Simulation summary

Formula; Space group; Theory; Calculated band gap with SOC [eV]
Ta6Nb5Pt; Immm; r²SCAN; 0.00
orthorhombic LaY₂Ir₂PtZn₃; No. 38; r²SCAN; 0.00
monoclinic HfTa₂Se₄S₂; No. 6; r2SCAN+rVV10; 0.00
tetragonal YIr₂B₂C; No. 139; r²SCAN; 0.00
orthorhombic TaNb₆W; No. 38; r²SCAN; 0.00
monoclinic In₄SbS₈; No. 8; r2SCAN+rVV10; 0.00
monoclinic Sr₆ZnNb₂O₁₂; No. 12; HSE06; 3.67
monoclinic Ca₈IrPt₂; No. 8; r²SCAN; 0.00